Simulation summary

formula	system	functional	remark	stable charge across the gap of 4H-SiC [e]
C on Si's site near the interface of SiO2 on 4H-SiC(1-100)	2.7 Å into the amorphous SiO2 from interface 1, at a site bonded to 4 O	hybrid DFT (HSE06)	one site in one model; shallow levels aren't counted	0.00